First-principles data

## 2×1-reconstructed Si0.5Ge0.5(100) with one H on each dimer atom, modified by H-to-Cl replacement at 0.8 per nm², recoil ejection of SiCl from the surface, SiCl with 3 Si-Ge bonds to the surface given a translational kick straight out along the normal, its Si starting 1.94 Å under the highest atom, in a 1.22 nm² cell at 0 K
r2SCAN molecular dynamics results
remark: not checked against measurements
residual outward E_trans of escaped SiCl (est., E_recoil = 8.045 eV): 0.17 eV
residual outward E_trans of escaped SiCl (est., E_recoil = 8.487 eV): 0.85 eV